DFT results

r2SCAN run on Ac1 La3 O13 Si4(100) slab (P-1) finished: ionization potential (IP) = 5.8 eV
HSE06 run on Mg4 S1 Se3 (Cmmm) finished: theoretical Eg = 2.7 eV
r2SCAN run on Na1 O3 W1 (Im-3), neutral V_O finished: change in net magnetic moment per vacancy = 0.00 μ_B
r2SCAN run on Ca3 In1 Ir3 (Cmcm), neutral V_Ca, Ca-rich conditions finished: formation enthalpy = 3.2 eV
r2SCAN run on Ba5Ni2Bi (I4/mcm), (112) surface finished: surface energy = 0.3 J/m²
r2SCAN+rVV10 run on NaSn6Ge24TcTe32 (Cm), (010) surface (remark: perhaps lowered by a distortion) finished: surface energy = 0.5 J/m²
HSE06 run on Al2 Lu1 O6 Sc1 (Pmn2_1) finished: V/N = 10 Å3/atom
a fit to the RPA's screening (on r2SCAN's bands) run on O6 Sc1 Ta1 Yb2 (P-1) finished: inverse screening radius = 1.33 Å⁻¹
r2SCAN run on Bi2 Mo2 Ta3 (I4/mmm) finished: modulus of rigidity (G) = 31 GPa, Young's modulus = 81 GPa
r2SCAN run on Ir1 Mg5 Pt5 Zn1 (Imm2) finished: magnetic moment = 0.0 Bohr magnetons per atom
r2SCAN run on Mo3 S14 Ta4 (R3) finished: formation energy = -1.1 eV per atom
r2SCAN run on Al2 Re3 Si4 (Fmmm) finished: compression modulus = 231 GPa
r2SCAN run on Co1 Os3 Si4(100) slab (Im-3m) finished: surface energy = 1.5 J/m²
r2SCAN run on As3 Ga5 Te3 (P31m) finished: ρ_calc = 5.42 g/cc, energy relative to the most stable decomposition products = 55 meV per atom, cohesive energy (E_coh) = 3.07 eV per atom
r2SCAN run on B1 Hf3 N2 (Immm) finished: ρ_calc = 12.88 g/cc, energy relative to the most stable decomposition products = 10 meV per atom, cohesive energy (E_coh) = 7.38 eV per atom, DOS at the Fermi level = 0.21 per eV per atom
r2SCAN run on In2 Mo3 O12 (Pbcn) finished: V/N = 19 Å3/atom
r2SCAN run on Pd1 Rb2 S12 Si5 (P4/n) finished: ρ_calc = 2.33 g/cc, energy relative to the most stable decomposition products = 12 meV per atom, cohesive energy (E_coh) = 4.13 eV per atom
r2SCAN run on Al1 Ni1 Sc1(001) slab (Pnma), spin polarization neglected finished: surface energy = 1.8 J/m²
r2SCAN run on Cu1 S6 Ta3 (P6_322) finished: theoretical Eg = 0.0 eV
r2SCAN+rVV10 run on Al2 Te4 V1 (P-3m1) finished: largest atomic magnetic moment = 2.56 μ_B, μ0M = 0.00 T, energy change from FM to the most stable non-FM ordering = -6 meV per magnetic atom
r2SCAN+U+rVV10 run on Co1 K1 O2(11-26) slab (R-3m), spin polarization neglected finished: surface energy = 1.6 J/m²
r2SCAN+rVV10 run on Ag16In15CmSe16S16 (P2) (remark: the magnetic order is undecided) finished: largest atomic magnetic moment = 6.65 μ_B, μ0M = 0.05 T, energy change from FM to the most stable non-FM ordering = 0.0 meV per magnetic atom
r2SCAN run on Ag1 O2 Y1(01-12) slab (R-3m), against: InP finished: semi-local DFT ionization potential (IP) = 5.39 eV, semi-local DFT electron affinity (EA) = 2.53 eV
r2SCAN run on Be12 La1 Si1 (C2/m), element: Si finished: surface energy γ of the lowest-energy face in its most stable termination = 0.99 J/m², work function Φ for the most stable facet and termination = 2.01 eV, top-view Si coverage of the most stable facet = 50 %
r2SCAN+rVV10 run on Cu1 Nb1 Se2 (P6_3mc) finished: V/N = 19 Å3/atom
HSE06 run on Co1 Cu1 La2 O6 (P2_1/c) finished: theoretical Eg = 1.6 eV
r2SCAN run on O6 Ru2 Ta1 (P4_2/mnm) finished: ρ_calc = 8.03 g/cc, energy relative to the most stable decomposition products = 43 meV per atom, cohesive energy (E_coh) = 6.03 eV per atom, DOS at the Fermi level = 0.18 per eV per atom
r2SCAN+rVV10 run on Bi1 S1 Se1(132) slab (Cmc2_1) finished: surface energy = 0.5 J/m²
r2SCAN+rVV10 run on As1 Hg1 Nb1 S2 Ti1 (R3m) finished: magnetic moment = 0.0 Bohr magnetons per atom
PBEsol run on Au1 Hf1 In1 (F-43m), H_i finished: relaxation volume Ω_rel of an interstitial hydrogen atom = 2.3 Å3, change in the cell's net magnetic moment due to a single hydrogen interstitial = 0.00 μ_B
r2SCAN run on Sc2TiTa2N5 (R-3m) finished: modulus of rigidity (G) = 194 GPa, Young's modulus = 474 GPa
r2SCAN run on Al12 Ba1 Cs1 La1 Li4 N16 Sr1 (I-4) finished: magnetic moment = 0.0 Bohr magnetons per atom